We ran r2SCAN+rVV10 on layered hexagonal (held flat) Zn0.67Mg0.33O with Sc on 12.5% of the cation sites and compensating vacancies on 6.25% of the cation sites (stress-free, one quasi-random Zn23Mg16Sc6O48 cell) and found that its effective CN of O is 4.4 and its mean bond length of oxygen atoms is 2.032 angstrom.
When a bilayer of GaSe-type Ga2SeTe (Te-Ga-Ga-Se from the bottom) on ZrSe2 sliding from AbC AbbA to AbC BccB stacking (site letters run upward, cations lowercase and anions uppercase, layers constrained to equal in-plane lattice constants) is calculated with HSE06-D3(BJ) on r2SCAN+rVV10 geometries (remark: not checked against measurements), the change in the vacuum-to-vacuum electric potential difference, top minus bottom is -59.2 mV and the magnitude of ΔP_2D/2 on switching (out-of-plane dipole per unit area) is 0.262 pC/m.
We ran HSE06 on r2SCAN geometries on a Ga atom (bonded to 4 O at 1.82 to 1.90 Å) in amorphous phase of In-Ga-Zn-O with 1:3:6 cation stoichiometry (quenched, defect-free, sample ID 8) (remark: such values missed their lab check; a learned potential made the glass) and found that its gallium-71 quadrupolar coupling C_Q is 11.1 MHz.
We ran r2SCAN meta-GGA on an O atom (bonded to 1 Ga and 2 Zn at 1.80 to 1.92 Å) in amorphous phase of In-Ga-Zn-O with 3:2:1 cation stoichiometry (quenched, defect-free, sample ID 5) (remark: such values missed their lab check; a learned potential made the glass) and found that its ¹⁷O C_Q is 5.41 MHz and its electric field gradient asymmetry parameter is 0.62.
We ran r2SCAN meta-GGA on an O atom (bonded to 2 In and 1 Ga; 2.70 Å from the defect) at interstitial H (charge -1; as H on metal; nearest metals In at 1.8 Å, Ga at 2.9 Å, Ga at 3.0 Å, Ga at 3.2 Å and Ga at 3.3 Å) in amorphous indium-gallium oxide (1:1 In:Ga) (remark: not checked against measurements; a learned potential made the glass; usually not the lowest form at this charge; without the cell's charged background, about 0.2 eV higher per unit of positive charge; with the core hole its sign may differ) and found that its initial-state chemical shift of the O 1s binding energy from its mean in the defect-free film is -0.42 eV and its O 1s binding energy shift without final-state effects, relative to the same atom in the absence of the defect is -0.68 eV.
We ran DD-PBE0 on HSE06 geometries on substitutional vanadium on the Hf site in m-HfO$_2$ (charge -1, spin 1, about C1 symmetry, nucleus: Hf with 7 O at 2.04 to 2.25 Å, 3.4 Å from the atom with the most spin) (remark: hardly checked against measurements for such a metal; the isotropic part lacks core polarization) and found that its A$_{iso}$(¹⁷⁷Hf) is 2.62 MHz and its dipolar ¹⁷⁷Hf hyperfine coupling constant T (A∥ = a$_{iso}$ + 2T) is 0.14 MHz.
We ran HSE06 on r2SCAN geometries on an H atom (neighbours In at 1.80 Å (which has 4 O), In at 2.04 Å (5 O); nearest O at 2.54 and 2.55 Å) at interstitial H (charge -1; as H on metal; nearest metals In at 1.8 Å, In at 2.0 Å, Ga at 2.9 Å, In at 3.1 Å and In at 3.3 Å) in amorphous In-Ga oxide (In:Ga = 3:1) (remark: such values missed their lab check, which had only other elements; a learned potential made the glass; usually not the lowest form at this charge) and found that its ²H quadrupole coupling constant C_Q is 0.045 MHz and its electric field gradient asymmetry parameter is 0.55.
When the elementary step SiH$_3$N(CH$_3$)$_2$* → SiH$_2$N(CH$_3$)$_2$* + H* on Mo$_3$Si(110) (Si termination) with CO pre-adsorbed at 3.0 per nm² (surface cell area 1.35 nm²) is calculated with rev-vdW-DF2, the Si-H bond length in the transition state (breaking bond) is 2.30 angstrom, the magnitude of the imaginary vibrational wavenumber at the saddle point, slab kept rigid is 518 cm⁻¹, the net Bader charge on the adsorbate in the activated complex is -0.61 e and the ΔE$_{ZPE}$‡ for the forward reaction is -0.07 eV.
We ran r2SCAN+rVV10 on a single Cl adatom on Ta(100) and found that its adatom–Ta bond length (shortest) at the lowest-barrier diffusion transition state is 2.36 angstrom, its saddle-point height over the outermost atom of the clean surface, lowest-energy hopping path is 2.45 angstrom, its q$_{Bader}$(TS), lowest-barrier hop is -0.70 e and its magnitude of the adatom's Hirshfeld spin moment at the transition state of the lowest-barrier hop is 0.00 μ_B.
We ran RPBE//r2SCAN+rVV10 on the reaction NH2* → NH* + H* (decomposition of an adsorbed fragment; the group's H moves to a surface Ge atom that is two bonds from its site, and its N atom bonds to a surface Ge atom that is bonded to its site) at neighbouring atoms of two dimers in one row (Ge-NH2 and Ge-H) on (001)-(2×1) surface of Ge, clean away from the reaction site (2.56 nm² surface cell) (remark: not checked against measurements) and found that its ΔE$_r$ (product at best site found) is 0.49 eV.
When a freestanding nanowire (growth direction [100], diameter 1.71 nm) of NbP [I4$_1$md] (one 48-atom Nb$_{24}$P$_{24}$ unit per period, alternative magnetic configuration with atomic moments totaling 0.95 μB, the largest 0.37 μB) is calculated with PBEsol on rescaled r2SCAN geometries, the E − E$_{ref}$ per 48-atom cell (ref. = spin state with local moments up to 0.4 μB and a summed moment of 1.27 μB) is 0.014 eV.
When the gas-phase protolysis MoF6 + CH3SH → Mo(CH3S)F5 + HF is calculated with r2SCAN-D4//ωB97X-D3(BJ) (remark: the same calculation in ωB97M-V missed its lab check on transition metals' reaction enthalpies), the enthalpy change of the reaction at 298 K is 31.8 kJ/mol.
When the aqueous cleavage of the Si-O bond of Si(OH)2-O in the ring Si(OH)2O(SiH2O)4 (a cluster model of SiO2) by HF2⁻ with NH4⁺ (3 additional explicit water molecules, 1 M preassociated etchant, associative pathway) is calculated with r2SCAN-D4/SMD//B3LYP-D4 (remark: this method missed its lab check), the Gibbs free energy of activation ΔG‡ at 25 °C for the greatest climb from the reactants or any previously reached minimum is 37.9 kJ/mol and the log10 k (Eyring, per bond, k in s⁻¹, 25 °C, 1 M preassociated etchant) is 6.2.
We ran RPBE on the Si vacancy on the Si-terminated (001) surface of C11b MoSi$_2$ (ideal bulk truncation, energetically most favorable termination) (remark: not checked against measurements; this ideal face wouldn't be stable in equilibrium; may not be converged with the cell's size) and found that its effective formation energy, measured from the perfectly stoichiometric bulk crystal at 300 °C is 0.32 eV.
When the reaction Si-H + HBr → Si-Br + H2 of one molecule with one Si-H bond in amorphous SiC:H with a hydrogen content of 42 at.% (simulation cell Si$_{40}$C$_{44}$H$_{60}$) (at one Si–H bond of length 1.5 Å chosen for a low saddle-point energy, with nearest neighbours 1 H and 3 C for the attacked atom and 1 Si for the leaving atom) is calculated with r2SCAN on r2SCAN+rVV10 geometries (remark: the same calculation in r2SCAN+rVV10 missed its lab check on reaction energies; the glass is a bond-switching model), the E$_{products}$ − E$_{reactants}$ (free molecule and empty glass as reactants, byproduct removed to the gas phase) is -0.38 eV.
We ran DD-PBE0 on HSE06 geometries on substitutional Y on the Zr site (Y$_{Zr}$) in ordered Hf$_{0.5}$Zr$_{0.5}$O$_2$ [Pc] (polar orthorhombic phase, alternating Hf/Zr (001) layers, charge state 0, S = 1/2, approximately C1 symmetry) (remark: a lower, rearranged state exists) and found that its total spin population on the Hf atoms is -0.03 electrons, its total spin population on the O atoms is 1.04 electrons, its total spin population on the Y atoms is 0.00 electrons and its total spin population on the Zr atoms is -0.01 electrons.